| crystal | symmetry | case | theory | remark | result |
|---|---|---|---|---|---|
| Ni3IrSe8 | - | neutral Ni vacancy (V_Ni) in a sheet, 36-atom supercell | PBEsol | - | DOS near EF (about ±0.4 eV) 0.452 states/eV per atom |
| Y3PtIn5 | P31m | Ge substituting for In (9-fold site), 1 in 15 | HSE06 | - | DOS near EF (about ±0.4 eV) 0.257 states/eV per atom |
| PtBa2LiO6 | #225 | Cu atom occupying a Pt lattice site (Cu_Pt), site fraction 1/4 | r2SCAN | - | DOS near EF (about ±0.4 eV) 0.824 states/eV per atom |
| Pt7Ag5 | P2/m | Zn substituting for Ag (next to 5 Ag and 7 Pt), 1 in 10 | HSE06 | - | DOS near EF (about ±0.4 eV) 0.552 states/eV per atom |
| face-centered cubic Ir | - | - | HSE06 | - | DOS near EF (about ±0.4 eV) 0.709 states/eV per atom |
| Nb5WC3 | P3m1 | Zr substituting for W, 1 in 4 | r2SCAN | - | DOS near EF (about ±0.4 eV) 0.406 states/eV per atom |
| Sc2NiAl8 | P4/mmm | neutral Ni interstitial, 44-atom cell | TASK | - | DOS near EF (about ±0.4 eV) 0.292 states/eV per atom |
| MgNi2IrO6 | R3 | Co substituting for Ni (site 1 of 2), 1 in 8 | PBEsol | - | DOS near EF (about ±0.4 eV) 0.582 states/eV per atom; spin polarization around the Fermi energy 21.43 %; net magnetic moment of the simulation cell (spin only) 3.006 Bohr magnetons; maximum atom-resolved spin moment 0.663 Bohr magnetons |
| V2RuBaO8 | #164 | Ta atom occupying a vanadium lattice site (Ta_V), site fraction 1/6 | r2SCAN | doubtful: the average over energy may be far from the value at the Fermi level itself, and can even change the other way | DOS near EF (about ±0.4 eV) 0.191 states/eV per atom; spin polarization around the Fermi energy -98.45 % |
| Ru2Y2BSi2 | #12 | - | BEEF-vdW | - | DOS near EF (about ±0.4 eV) 0.440 states/eV per atom |
| TaFe4Zn | F-43m | - | r2SCAN | - | DOS near EF (about ±0.4 eV) 0.634 states/eV per atom; spin polarization around the Fermi energy -8.58 %; maximum atom-resolved spin moment 2.216 Bohr magnetons |
| A15 V3Pt | Pm-3n | W substituting for Pt, 1 in 8 | vdW-DF2 | - | DOS near EF (about ±0.4 eV) 1.265 states/eV per atom |
| BiSn3Pd12 | #123 | neutral Bi-on-Sn antisite defect (Bi_Sn) (site 1 of 2), 32-atom supercell | rev-vdW-DF2 | - | DOS near EF (about ±0.4 eV) 0.382 states/eV per atom |
| rhombohedral BaBiO3 | R-3 | - | PBEsol | - | DOS near EF (about ±0.4 eV) 0.075 states/eV per atom |
| Al4GaAg3Sr2 | #115 | neutral Ar in an interstitial position (Ar_i), 30-atom supercell | HSE06 | - | DOS near EF (about ±0.4 eV) 0.342 states/eV per atom |
| CuIrMg4 | #123 | neutral Cu-on-Mg antisite defect (Cu_Mg) (13-fold site), 24-atom supercell | r2SCAN | - | DOS near EF (about ±0.4 eV) 0.302 states/eV per atom |
| Sc3RhPt3 | R-3 | Pd substituting for Rh (14-fold site), 1 in 4 | PBEsol | - | DOS near EF (about ±0.4 eV) 0.508 states/eV per atom |
| Sc4La2Ge3O2 | #139 | Se atom occupying an O lattice site (Se_O), site fraction 1/6 | PBEsol | doubtful: it relaxed to a cell whose proportions differ from the given one's by over 8% | DOS near EF (about ±0.4 eV) 0.608 states/eV per atom |
| fluorite-type NiSi2 | - | - | M11-L | - | DOS near EF (about ±0.4 eV) 0.283 states/eV per atom |
| C14 Laves phase Os2Gd | - | - | PBEsol+SOC | - | DOS near EF (about ±0.4 eV) 0.931 states/eV per atom; maximum atom-resolved spin moment 6.755 Bohr magnetons; largest magnitude of the atomic orbital moment μL 0.036 Bohr magnetons |
| Zr3Hf3CN5 | #25 | neutral N vacancy (V_N) (site 5 of 5), 24-atom supercell | PBEsol | - | DOS near EF (about ±0.4 eV) 0.285 states/eV per atom |
| PdMo2V3 | #123 | - | r2SCAN+SOC | - | DOS near EF (about ±0.4 eV) 0.966 states/eV per atom |
| 1T-SiTe2 | - | Re atom occupying a Si lattice site (Re_Si), site fraction 1/9 | HSE06 | - | DOS near EF (about ±0.4 eV) 0.349 states/eV per atom |
| Sn3ZnAg4Sr2 | #21 | Ba atom occupying a Sr lattice site (Ba_Sr), site fraction 1/6 | r2SCAN | - | DOS near EF (about ±0.4 eV) 0.421 states/eV per atom |
| Ga4AsPSb2 | #2 | - | PBEsol | - | DOS near EF (about ±0.4 eV) 0.417 states/eV per atom; formation energy referenced to the C2/m phases of Ga2PSb and Ga2AsSb 4.312 meV/atom |
| Ti2ScBa3O9 | #164 | Bi atom occupying a Ti lattice site (Bi_Ti), site fraction 1/4 | PBEsol+U | - | DOS near EF (about ±0.4 eV) 0.392 states/eV per atom; spin polarization around the Fermi energy -14.80 %; net magnetic moment of the simulation cell (spin only) 0.776 Bohr magnetons; maximum atom-resolved spin moment 0.129 Bohr magnetons |
| Hf3Pd4Ge2Si2 | C2/m | - | PBEsol | - | DOS near EF (about ±0.4 eV) 0.326 states/eV per atom |
| Mg9Ca2Sr | #166 | neutral Mg vacancy (V_Mg) (site 3 of 3), 48-atom supercell | r2SCAN | - | DOS near EF (about ±0.4 eV) 0.578 states/eV per atom |
| HfC | #194 | - | r2SCAN | - | DOS near EF (about ±0.4 eV) 0.191 states/eV per atom |
| PtNiRh6 | #65 | - | r2SCAN | - | DOS near EF (about ±0.4 eV) 1.319 states/eV per atom; spin polarization around the Fermi energy -3.93 %; shear modulus (VRH average) 139.4 GPa; isotropic Young's modulus in the Voigt–Reuss–Hill (VRH) scheme 355.9 GPa; maximum atom-resolved spin moment 1.001 Bohr magnetons; formation energy referenced to the I4/mmm phases of Rh3Ni and Rh3Pt 8.187 meV/atom |
| Ni16Cu2Al27 | #160 | dopants far apart | HISS | - | DOS near EF (about ±0.4 eV) 0.190 states/eV per atom |
| CaPt2ZnSi | P4/nmm | - | r2SCAN+SOC | - | DOS near EF (about ±0.4 eV) 0.438 states/eV per atom |